Calculated properties

Calculations on an O atom (bonded to 3 In and 1 Ga at 1.91 to 2.30 Å) in a-In–Ga–Zn–O with cation ratio In:Ga:Zn = 3:2:1 (quenched, defect-free, sample ID 8) with r²SCAN with semicore states (remark: such values missed their lab check; a learned potential made the glass) yield a nuclear quadrupole coupling constant C_Q of ¹⁷O of -1.62 MHz.